Ga7CCl12 (space group R-3) by PET-MAD-S 1.6 (machine-learned potential) -> volume 21.1 Å3/atom